{"formula": "Mo10WTa", "sg": "I4/mmm", "xc": "EAM (force field)", "shear modulus (Hill average) [GPa]": 120.7, "Young's modulus (Hill average) [GPa]": 314.4, "highest zone-centre vibration of the computed cell [cm⁻¹]": 280.7, "energy of mixing from WMo5 and TaMo5 in the P4/mmm structure [meV/atom]": -5.310}
{"formula": "Sn3Si5", "sg": "Pm", "xc": "DFT (PBE)", "shear modulus (Hill average) [GPa]": 42.03, "Young's modulus (Hill average) [GPa]": 103.0}
{"formula": "Ti2ZrHfSi4Ge4", "sg": "P2", "xc": "PET-OMat-S (machine-learned potential)", "shear modulus (Hill average) [GPa]": 82.06, "Young's modulus (Hill average) [GPa]": 200.0, "highest zone-centre vibration of the computed cell [cm⁻¹]": 359.0, "energy of mixing from ZrTiSi2Ge2 and HfTiSi2Ge2 in the P2 structure [meV/atom]": -1.374, "Poisson's ratio (Hill average)": 0.218, "longitudinal speed of sound in a polycrystal [km/s]": 5.913}
{"formula": "GaScN2", "sg": "P3m1", "xc": "MACE-MPA-0 (machine-learned potential)", "shear modulus (Hill average) [GPa]": 42.79, "Young's modulus (Hill average) [GPa]": 113.0, "elastic constant C11 [GPa]": 170.5, "elastic constant C12 [GPa]": 71.96, "elastic constant C13 [GPa]": 73.00, "elastic constant C33 [GPa]": 170.3}